Ba$_{2}$ZrTiO$_{6}$ in P4/mmm was studied in DFT-PBEsol (remark: doubtful), where its hole eff. mass (directional harmonic avg.) equals 1.176 m_e. Ni2AsBr in P-4m2 was studied in MACE-MPA-0 (machine-learned potential), where its elastic modulus C$_{44}$ equals 7.62 GPa, its VRH Poisson's ratio equals 0.365, its speed of sound (longitudinal, polycrystalline) equals 3.302 km s⁻¹, its transverse sound velocity v$_{t}$ of the polycrystalline aggregate equals 1.522 km s⁻¹ and its Debye temperature (elastic) equals 191.3 K. MgZn$_{3}$O$_{4}$ in P3m1 (biaxial ε$_{∥}$ = -2.4%, (0001) plane) was studied in DFT-PBEsol, where its lattice constant a equals 3.173 angstrom, its lattice parameter c equals 21.23 angstrom, its mass density equals 5.102 g/cm^3, its mean nearest-neighbour (NN) spacing equals 1.957 angstrom, its minimum distance from O to its nearest neighbors equals 1.941 angstrom and its maximum distance from O to its first-shell neighbors equals 1.970 angstrom. Within PET-MAD-S 1.6 (machine-learned potential), TaNb$_{2}$N$_{3}$ in R32 is found to have a mean atomic volume of 10.9 A^3/atom. Within PET-MAD-S 1.6 (machine-learned potential), MgCd3Zn2S6 in P3m1 is found to have a mean atomic volume of 22.9 A^3/atom. SnSiS$_{4}$ in I$\bar{4}$ (using the SnGeS$_{4}$ cell parameters) was studied in DFT-PBEsol (remark: doubtful), where its hole eff. mass (directional harmonic avg.) equals 0.839 m_e. Within DFT-PBEsol, BaSrZr$_{2}$O$_{6}$ in Amm2 (remark: without LO-TO splitting) is found to have a highest phonon wavenumber at q = 0 (without LO–TO splitting) of 754 1/cm. VMoN$_{2}$ in P3m1 (P3m1 chemical order, 19% hetero-pairs) was studied in DFT-PBEsol, where its E$_{f}$ equals -1.00 eV atom⁻¹. InGaN$_{2}$ in P3m1 (biaxial ε$_{∥}$ = +1.5%, (11$\bar{2}$0) plane) was studied in DFT-PBE, where its lattice constant a equals 3.428 angstrom, its lattice parameter c equals 5.645 angstrom, its mass density equals 6.223 g/cm^3, its mean nearest-neighbour (NN) spacing equals 2.030 angstrom, its minimum distance from Ga to its nearest neighbors equals 1.964 angstrom and its maximum distance from Ga to its first-shell neighbors equals 2.078 angstrom. Within DFT-PBE, W$_{3}$ZrGeSi$_{7}$ in I4mm (using the W$_{3}$MoGeSi$_{7}$ cell parameters) is found to have a mean nearest-neighbour (NN) spacing of 2.611 angstrom and an avg. NN distance at the Zr site (10 neighbors) of 2.661 angstrom. Within GFN1-xTB (tight binding), SnBi2Se4 in Cmme is found to have a mean atomic volume of 25.5 A^3/atom. Within DFT-PBEsol, CoCu$_{2}$Al in Immm (biaxial ε$_{∥}$ = +1.5%, (001) plane) is found to have a mean atomic volume of 11.8 A^3/atom.